First-principles data

| Compound | Symmetry | System | Theory | Remark | Result |
|---|---|---|---|---|---|
| Ge1 Si2 | #44 | at 1 GPa | Tersoff (force field) | - | frequency of the lowest Γ-point optical mode (negative values denote imaginary frequencies) 153.2 cm-1 |
| YTaO4 | Pmn21 | - | PBE | doubtful | directionally averaged hole effective mass (harmonic mean) 4.582 m₀ |
| HfTiI8 | P2 | -1% uniaxial strain along [100] | PBE+D3(BJ) | - | directionally averaged hole effective mass (harmonic mean) 0.544 m₀; E_strained − E_unstrained 0.419 meV/atom; σ_uniaxial (tensile > 0) -0.338 GPa |
| Lu2AgTl | Fm-3m | at 1.5 GPa | r2SCAN | doubtful: the pseudopotential, basis or grid may have caused an error; without LO-TO splitting | highest optical phonon frequency at Γ 103 cm-1 |